Computed values

Crystal & Symmetry & System & Method & Result \\
\hline
BiScN$_2$ & C2/m & fixed YScN$_2$ cell & DFT-PBEsol & nearest-neighbor distance averaged over all atoms 2.238 Å; Bi-site bond length averaged over the 6 nearest neighbours 2.435 Å \\
LaRh$_3$ & R-3m & +2% [11-20] uniaxial strain, lateral dimensions fixed & DFT-PBEsol & nearest-neighbor distance averaged over all atoms 2.730 Å; minimum distance from Rh to its nearest neighbors 2.594 Å; distance from Rh to its farthest first-shell neighbor 2.740 Å \\
GeSnSe4 & - & sheet & DFT-PBEsol & nearest-neighbor distance averaged over all atoms 2.591 Å; thickness d from the bottommost to the topmost atom 3.123 Å; lattice constant a 3.685 Å; cell length b 6.396 Å; Ge-site bond length averaged over the 6 nearest neighbours 2.578 Å \\
BiSbS3 & - & sheet, +6% biaxial strain in its plane & DFT-PBE & nearest-neighbor distance averaged over all atoms 2.813 Å; thickness d from the bottommost to the topmost atom 6.141 Å; minimum distance from Sb to its nearest neighbors 2.749 Å; distance from Sb to its farthest first-shell neighbor 2.989 Å \\